Calculated properties

PBEsol+DMFT run on Ti4Cu2O (Fd-3m), Cr substituting for Ti (6-fold site), 1 in 16 finished: long-time d-shell moment in the paramagnet (maximum over sites) = 2.068 μB, instantaneous d-shell moment (maximum over sites) = 2.955 μB
PBEsol+DMFT run on Heusler ZrNi2Ga finished: long-time d-shell moment in the paramagnet (maximum over sites) = 0.105 μB, instantaneous d-shell moment (maximum over sites) = 1.015 μB, mass enhancement m*/m = 1.280
PBEsol+DMFT run on zirconium manganese antimonide (Zr5MnSb3) (P63/mcm), substitutional Nb on the Zr site (8-fold site), site fraction 1/20 finished: long-time d-shell moment in the paramagnet (maximum over sites) = 3.095 μB, instantaneous d-shell moment (maximum over sites) = 3.366 μB
PBEsol+DMFT run on scandium cobalt titanium silicide (ScCoTiSi2) (C2/m), neutral Sc antisite on the Ti site, 30-atom host supercell finished: long-time d-shell moment in the paramagnet (maximum over sites) = 0.164 μB, instantaneous d-shell moment (maximum over sites) = 1.646 μB